When rhodium monosilicide (RhSi) (space group Pnma) is calculated with PBEsol on rescaled r²SCAN geometries, the bulk DOS at the Fermi level is 0.284 states/(eV atom).
We ran PBEsol on rescaled r²SCAN geometries on Al3Ti (space group I4/mmm) (D022 structure) and found that its bulk DOS at the Fermi level is 0.424 states/(eV atom).
When ruthenium monoaluminide (RuAl) (space group Pm-3m) is calculated with PBEsol on rescaled r²SCAN geometries, the bulk DOS at the Fermi level is 0.794 states/(eV atom).
We ran RPBE on rescaled r²SCAN geometries on NbP (space group I41md) and found that its bulk DOS at the Fermi level is 0.0509 states/(eV atom).
We ran PBEsol + non-self-consistent spin-orbit coupling on rescaled r²SCAN geometries on ZrN (space group Fm-3m) and found that its bulk DOS at the Fermi level is 0.324 states/(eV atom).
When niobium disilicide (NbSi2) (space group P6222) is calculated with PBEsol + non-self-consistent spin-orbit coupling on rescaled r²SCAN geometries, the bulk DOS at the Fermi level is 0.354 states/(eV atom).
When cobalt monosilicide (CoSi) (space group P213) is calculated with RPBE on rescaled r²SCAN geometries, the bulk DOS at the Fermi level is 0.172 states/(eV atom).
We ran PBEsol + non-self-consistent spin-orbit coupling on rescaled r²SCAN geometries on tantalum monophosphide (TaP) (space group I41md) and found that its bulk DOS at the Fermi level is 0.0340 states/(eV atom).
We ran PBEsol on rescaled r²SCAN geometries on titanium monoaluminide (TiAl) (space group P4/mmm) and found that its bulk DOS at the Fermi level is 0.891 states/(eV atom).
When rhodium aluminide (RhAl) (space group Pm-3m) is calculated with r²SCAN, the bulk DOS at the Fermi level is 0.217 states/(eV atom).